Calculated properties

- L10 PdCu [P4/mmm, no. 123]: LDA (remark: doubtful: the cell and its end members may not have kept one structure) enthalpy of mixing ΔH_mix with respect to pure Fm-3m palladium and Fm-3m copper -115.6 meV atom⁻¹